First-principles data

At the RPBE level, Ti at the symmetric tilt GB in hcp Ru with boundary plane (11-24) and tilt axis [1-100] (1.55 solute atoms per nm²) (remark: the same calculation in r2SCAN missed its lab check) shows a ΔE_seg of the lowest-energy segregation site vs. the most stable bulk Ru site (negative = favourable) of -0.38 eV.